Computed values

PBE+D3 predicts that monoclinic (SCl2)(SCl3)2(SO4) (No. 5) has a mass density of 2.04 g cm⁻³.
r²SCAN predicts that tetragonal Li3MnGaO4 (No. 112) has a mass density of 3.65 g cm⁻³ and an E_coh per atom of 4.47 eV per atom.
GGA-PBE gives orthorhombic RhPSe (No. 29) a heat of formation of -0.67 eV per atom.
r²SCAN gives CoAlWO6 (P312) a net magnetic moment μ of 0.00 μ_B/atom.
r²SCAN gives tetragonal Zr2RuCd (No. 123) a net magnetic moment μ of 0.00 μ_B/atom.
HSE gives CsRbO (F-43m) a calculated smallest valence-to-conduction band separation at the same k-point of 3.45 eV.
r²SCAN predicts that hexagonal Hf2Mn3Al (No. 194) has a cell volume per atom of 16.2 Å3/atom.
GGA-PBE gives orthorhombic LaCrS3 (No. 62) a cell volume per atom of 19.7 Å3/atom.